1. (10-10)-oriented rhombohedral Zr3Pt4 surface (R-3, No. 148): r2SCAN meta-GGA E_vac − EF 3.79 eV
2. SnSb3 (R-3m), (10-14) surface: r²SCAN+rVV10 E_vac − EF 4.67 eV
3. Sn4As3 (R-3m), (10-17) surface: r2SCAN meta-GGA E_vac − EF 4.21 eV
4. (114)-oriented tetragonal CrNi12Zn3 surface (P4/mmm, No. 123): r2SCAN meta-GGA E_vac − EF 4.85 eV
5. (111)-oriented tetragonal SrPd2Ga2 surface (P4/nmm, No. 129): r2SCAN meta-GGA E_vac − EF 3.57 eV
6. (211)-oriented tetragonal ZrHg surface (P4/mmm, No. 123): r²SCAN+rVV10 E_vac − EF 3.92 eV
7. (102)-oriented tetragonal Zr4CuGe surface (P4/mcc, No. 124): r2SCAN meta-GGA E_vac − EF 3.49 eV
8. (310)-oriented tetragonal Fe4Co5 surface (I4/mmm, No. 139): r2SCAN meta-GGA E_vac − EF 4.07 eV